Calculated properties

Formula  Space group  System  Functional  Remark  H–N stretching force constant for the nearest N atom [eV/Å²]  k_stretch(H–In) for the 3 nearest In atoms [eV/Å²]  H–N stretching force constant for the 2nd to 3rd nearest N atoms [eV/Å²]
wurtzite indium nitride  P63mc  H at an interstitial site, net charge +1 e  PBEsol  from a small supercell, whose images affect the defect strongly; the host's gap nearly or wholly closes in this functional; rough, as an atom is too loosely held to be harmonic  31.8  2.7  -0.2